the gas-phase reaction V(NtBu)Me3 → V(NtBu)Me2 + Me; PBE0-D3(BJ); V-C distance to the leaving ligand in the reactant 2.014 Å; total Wiberg-Mayer bond order to the leaving ligand 0.87; relaxed force constant of the bond that breaks 207 N/m; Bader charge on the leaving ligand in the reactant -0.43 e; electronic dissociation energy to unrelaxed fragments 282 kJ/mol